First-principles data

Within HSE06 on r2SCAN geometries, an extra Co atom in amorphous GeO2 (mean over cells' lowest sites) (remark: not checked against measurements; a learned potential made the glass) is found to have a transition level above valence band (+2/0) of 3.16 eV.